{"compound": "VBSbO", "space_group": "P4/nmm", "system": "on the lattice of VBAsO", "method": "DFT (r2SCAN)", "average nearest-neighbour interatomic distance [Å]": 2.164, "average distance from the Sb site to its 4 nearest neighbors [Å]": 2.336}
{"compound": "WVCN", "space_group": "P3m1", "system": "constrained to the NbWCN lattice", "method": "DFT (r2SCAN)", "average nearest-neighbour interatomic distance [Å]": 2.152, "average distance from the V site to its 6 nearest neighbors [Å]": 2.187}
{"compound": "Sn3CoBa", "space_group": "I4mm", "system": "shear strain of +3.6% between the [110] and [001] directions", "method": "DFT (r2SCAN)", "average nearest-neighbour interatomic distance [Å]": 2.715, "shortest Ba–X distance (X in the first shell) [Å]": 3.462, "longest Ba bond length in the first coordination shell [Å]": 3.922}
{"compound": "Zn2TlRbAs2", "space_group": "P-3m1", "system": "constrained to the RbTlZn2Sb2 lattice", "method": "DFT-PBEsol", "average nearest-neighbour interatomic distance [Å]": 2.949, "average distance from the As site to its 3 nearest neighbors [Å]": 2.608}
{"compound": "Zn4BeMgS6", "space_group": "Cm", "system": "+2% [100] uniaxial strain, lateral dimensions fixed", "method": "hybrid DFT (HSE06)", "average nearest-neighbour interatomic distance [Å]": 2.268, "shortest S–X distance (X in the first shell) [Å]": 2.128, "longest S bond length in the first coordination shell [Å]": 2.456}
{"compound": "rubidium bromide", "space_group": "R3m", "system": "constrained to the RbCl lattice", "method": "hybrid DFT (HSE06)", "average nearest-neighbour interatomic distance [Å]": 3.322, "average distance from the Br site to its 6 nearest neighbors [Å]": 3.333}
{"compound": "ordered Hf0.75Zr0.25Fe", "space_group": "P4/mmm", "system": "shear strain of +1.12% between the [110] and [001] directions", "method": "DFT (r2SCAN)", "average nearest-neighbour interatomic distance [Å]": 2.688, "shortest Zr–X distance (X in the first shell) [Å]": 2.709, "longest Zr bond length in the first coordination shell [Å]": 2.741}
{"compound": "TaMo2VSe8", "space_group": "P3m1", "system": "+1.5% [11-20] uniaxial strain, lateral dimensions fixed", "method": "r2SCAN+rVV10", "average nearest-neighbour interatomic distance [Å]": 2.540, "shortest Mo–X distance (X in the first shell) [Å]": 2.539, "longest Mo bond length in the first coordination shell [Å]": 2.551}
{"compound": "zinc sulfide", "space_group": "P63mc", "system": "+2.25% [1-100] uniaxial strain, lateral dimensions fixed", "method": "DFT (r2SCAN)", "average nearest-neighbour interatomic distance [Å]": 2.346, "shortest S–X distance (X in the first shell) [Å]": 2.345, "longest S bond length in the first coordination shell [Å]": 2.362}
{"compound": "VSi4C5", "space_group": "R3m", "system": "constrained to the HfSi4C5 lattice", "method": "DFT (r2SCAN)", "average nearest-neighbour interatomic distance [Å]": 1.935, "average distance from the V site to its 4 nearest neighbors [Å]": 2.009}
{"compound": "GaIn2Se2S", "space_group": "P3m1", "system": "shear strain of +3.6% between the [1-100] and [0001] directions", "method": "r2SCAN+D3(BJ)", "average nearest-neighbour interatomic distance [Å]": 2.541, "shortest Ga–X distance (X in the first shell) [Å]": 2.494, "longest Ga bond length in the first coordination shell [Å]": 2.617}
{"compound": "MoSeTe", "space_group": "P3m1", "system": "constrained to the MnSeTe lattice", "method": "r2SCAN+rVV10", "average nearest-neighbour interatomic distance [Å]": 2.641, "average distance from the Mo site to its 6 nearest neighbors [Å]": 2.672}
{"compound": "PbZrSr2O6", "space_group": "I4/m", "system": "constrained to the Sr2ZrRuO6 lattice", "method": "DFT (r2SCAN)", "average nearest-neighbour interatomic distance [Å]": 2.123, "average distance from the Pb site to its 6 nearest neighbors [Å]": 2.087}
{"compound": "Ir6MnTa", "space_group": "P4/mmm", "system": "spiral order, spins rotating in 120° steps", "method": "DFT-PBEsol", "average nearest-neighbour interatomic distance [Å]": 2.689}
{"compound": "PbNiAg2O4", "space_group": "P2/m", "system": "constrained to the Na2NiPbO4 lattice", "method": "DFT (r2SCAN)", "average nearest-neighbour interatomic distance [Å]": 2.165, "average distance from the Ag site to its 6 nearest neighbors [Å]": 2.448}
{"compound": "WHfS2Te2", "space_group": "P-3m1", "system": "on the lattice of WMoS2Te2", "method": "r2SCAN+D3(BJ)", "average nearest-neighbour interatomic distance [Å]": 2.660, "average distance from the Hf site to its 6 nearest neighbors [Å]": 2.881}
{"compound": "Ta3Ti2Si4", "space_group": "P21/c", "system": "constrained to the Hf2Ta3Si4 lattice", "method": "DFT (r2SCAN)", "average nearest-neighbour interatomic distance [Å]": 2.560, "average distance from the Ti site to its 7 nearest neighbors [Å]": 2.811}
{"compound": "SnO2", "space_group": "Fd-3m", "system": "-3.6% uniaxial strain along [110], other dimensions held", "method": "hybrid DFT (HSE06)", "average nearest-neighbour interatomic distance [Å]": 2.074, "shortest O–X distance (X in the first shell) [Å]": 2.065, "longest O bond length in the first coordination shell [Å]": 2.085}
{"compound": "Cu5Pt3", "space_group": "P4mm", "system": "constrained to the Ni3Cu5 lattice", "method": "DFT-PBEsol", "average nearest-neighbour interatomic distance [Å]": 2.416, "average distance from the Pt site to its 12 nearest neighbors [Å]": 2.547}
{"compound": "Sn3Sc3Si2", "space_group": "P-62m", "system": "shear strain of +1.8% between the [1-100] and [11-20] directions", "method": "DFT (r2SCAN)", "average nearest-neighbour interatomic distance [Å]": 2.770, "shortest Sc–X distance (X in the first shell) [Å]": 2.886, "longest Sc bond length in the first coordination shell [Å]": 3.182}
{"compound": "ordered Al0.5Ga0.5Te", "space_group": "Cm", "system": "+3% (001) biaxial strain, out-of-plane dimension fixed", "method": "HSE06+D3", "average nearest-neighbour interatomic distance [Å]": 2.582, "shortest Ga–X distance (X in the first shell) [Å]": 2.482, "longest Ga bond length in the first coordination shell [Å]": 2.743}
{"compound": "SrNiCu4", "space_group": "P-6m2", "system": "on the lattice of SrPdCu4", "method": "DFT (r2SCAN)", "average nearest-neighbour interatomic distance [Å]": 2.626, "average distance from the Ni site to its 6 nearest neighbors [Å]": 2.543}
{"compound": "AgGaSTe", "space_group": "Ima2", "system": "at 4.5 GPa", "method": "hybrid DFT (HSE06)", "average nearest-neighbour interatomic distance [Å]": 2.488, "average distance from the Ag site to its 4 nearest neighbors [Å]": 2.813}
{"compound": "Ge2N2O", "space_group": "Cmc21", "system": "shear strain of +3.38% between the [100] and [010] directions", "method": "hybrid DFT (HSE06)", "average nearest-neighbour interatomic distance [Å]": 1.778, "shortest N–X distance (X in the first shell) [Å]": 1.816, "longest N bond length in the first coordination shell [Å]": 1.832}
{"compound": "4H-silver", "system": "+2% [11-20] uniaxial strain, lateral dimensions fixed", "method": "DFT (r2SCAN)", "average nearest-neighbour interatomic distance [Å]": 2.905, "shortest Ag–X distance (X in the first shell) [Å]": 2.905, "longest Ag bond length in the first coordination shell [Å]": 2.949}
{"compound": "AuSrO2", "space_group": "C2/m", "system": "-1.5% [010] uniaxial strain, lateral dimensions fixed", "method": "hybrid DFT (HSE06)", "average nearest-neighbour interatomic distance [Å]": 2.153, "shortest Sr–X distance (X in the first shell) [Å]": 2.573, "longest Sr bond length in the first coordination shell [Å]": 2.576}
{"compound": "Ga4In3BSb8", "space_group": "P3m1", "system": "+2.4% [11-20] uniaxial strain, lateral dimensions fixed", "method": "DFT (r2SCAN)", "average nearest-neighbour interatomic distance [Å]": 2.650, "shortest Sb–X distance (X in the first shell) [Å]": 2.324, "longest Sb bond length in the first coordination shell [Å]": 2.843}
{"compound": "Ti4Cu2Co", "space_group": "R-3m", "system": "constrained to the CoCu2Al4 lattice", "method": "DFT-PBEsol", "average nearest-neighbour interatomic distance [Å]": 2.538, "average distance from the Ti site to its 12 nearest neighbors [Å]": 2.671}
{"compound": "GaAl2Ru6B6", "space_group": "C2/m", "system": "constrained to the Fe6Al2GaB6 lattice", "method": "DFT-PBEsol", "average nearest-neighbour interatomic distance [Å]": 2.009, "average distance from the Ru site to its 6 nearest neighbors [Å]": 2.189}
{"compound": "Ga2NSb", "space_group": "P3m1", "system": "shear strain of +3% between the [1-100] and [0001] directions", "method": "DFT-PBEsol", "average nearest-neighbour interatomic distance [Å]": 2.154, "shortest N–X distance (X in the first shell) [Å]": 1.949, "longest N bond length in the first coordination shell [Å]": 2.099}
{"compound": "LaAgC", "space_group": "P4/nmm", "system": "on the lattice of LaAgO", "method": "DFT (r2SCAN)", "average nearest-neighbour interatomic distance [Å]": 2.617, "average distance from the C site to its 4 nearest neighbors [Å]": 2.426}
{"compound": "Ga3AlAsSb3", "space_group": "P3m1", "system": "+2% (0001) biaxial strain, out-of-plane dimension fixed", "method": "DFT (r2SCAN)", "average nearest-neighbour interatomic distance [Å]": 2.616, "shortest Sb–X distance (X in the first shell) [Å]": 2.664, "longest Sb bond length in the first coordination shell [Å]": 2.696}